[r2SCAN+rVV10] Eu-Yb-Hg-Bi compound EuYbHg2Bi4 (I4mm): Hg 5d orbital occupancy per atom = 9.9, mercury 5d band centre (filled states only, Fermi level at zero) = -7.63 eV, Bi 6s orbital occupancy per atom = 1.8, bismuth 6s band centre (filled states only, Fermi level at zero) = -10.99 eV, Bi 6p orbital occupancy per atom = 3.3, bismuth 6p band centre (filled states only, Fermi level at zero) = -2.74 eV
[r2SCAN+rVV10] CaFeSi (calcium iron silicide) (Cmme): Fe 3d orbital occupancy per atom = 6.8, iron 3d band centre (filled states only, Fermi level at zero) = -2.53 eV, Si 3p orbital occupancy per atom = 3.8, silicon 3p band centre (filled states only, Fermi level at zero) = -2.69 eV
[r²SCAN] Nd2(CO3)3 (I213): Nd 5d orbital occupancy per atom = 1.1, DOS-weighted average of E − E_VBM over occupied Nd 5d states = -3.00 eV, C 2p orbital occupancy per atom = 1.4, DOS-weighted average of E − E_VBM over occupied C 2p states = -5.31 eV, O 2p orbital occupancy per atom = 4.7, DOS-weighted average of E − E_VBM over occupied O 2p states = -2.56 eV
[r²SCAN] La-Mg-Cu compound LaMg4Cu2 (P42/mnm): La 5d orbital occupancy per atom = 2.8, lanthanum 5d band centre (filled states only, Fermi level at zero) = -1.71 eV, La 4f orbital occupancy per atom = 0.1, lanthanum 4f band centre (filled states only, Fermi level at zero) = -1.42 eV, Cu 3d orbital occupancy per atom = 9.8, copper 3d band centre (filled states only, Fermi level at zero) = -3.11 eV
[r²SCAN] La3Co2Ge4 (lanthanum cobalt germanide) (C2/m): La 5d orbital occupancy per atom = 2.1, lanthanum 5d band centre (filled states only, Fermi level at zero) = -2.28 eV, La 4f orbital occupancy per atom = 0.2, lanthanum 4f band centre (filled states only, Fermi level at zero) = -1.53 eV, Co 3d orbital occupancy per atom = 7.8, cobalt 3d band centre (filled states only, Fermi level at zero) = -2.04 eV
[r²SCAN] CrBON (Pmc21): N 2p orbital occupancy per atom = 4.2, DOS-weighted average of E − E_VBM over occupied N 2p states = -5.21 eV
[r²SCAN] K2CuAl3F12 (potassium copper aluminum fluoride) (R-3m): F 2p orbital occupancy per atom = 5.7, DOS-weighted average of E − E_VBM over occupied F 2p states = -7.36 eV
[r²SCAN] Ba2CdIrO6 (barium cadmium iridium oxide) (Fm-3m): Ba 5p orbital occupancy per atom = 5.9, DOS-weighted average of E − E_VBM over occupied Ba 5p states = -11.34 eV, Cd 4d orbital occupancy per atom = 9.9, DOS-weighted average of E − E_VBM over occupied Cd 4d states = -7.18 eV, Ir 5d orbital occupancy per atom = 6.0, DOS-weighted average of E − E_VBM over occupied Ir 5d states = -4.99 eV
[r²SCAN] DyMo2SbO9 (C2/c): Dy 5d orbital occupancy per atom = 1.1, DOS-weighted average of E − E_VBM over occupied Dy 5d states = -3.46 eV, Mo 4d orbital occupancy per atom = 3.4, DOS-weighted average of E − E_VBM over occupied Mo 4d states = -4.28 eV, Sb 5s orbital occupancy per atom = 1.5, DOS-weighted average of E − E_VBM over occupied Sb 5s states = -5.60 eV
[r²SCAN] Ca-Ag-Zn compound Ca2AgZn (P21/m): Ag 4d orbital occupancy per atom = 9.9, silver 4d band centre (filled states only, Fermi level at zero) = -5.17 eV, Zn 3d orbital occupancy per atom = 10, zinc 3d band centre (filled states only, Fermi level at zero) = -7.46 eV
[r²SCAN] Ta4AlGeC2 (P-6m2): Ta 5d orbital occupancy per atom = 4.0, tantalum 5d band centre (filled states only, Fermi level at zero) = -3.68 eV, Al 3p orbital occupancy per atom = 2.2, aluminum 3p band centre (filled states only, Fermi level at zero) = -3.39 eV, Ge 4s orbital occupancy per atom = 1.3, germanium 4s band centre (filled states only, Fermi level at zero) = -9.51 eV
[r²SCAN] Rh7PtGa4 (P-1): Ga 4p orbital occupancy per atom = 2.1, gallium 4p band centre (filled states only, Fermi level at zero) = -4.17 eV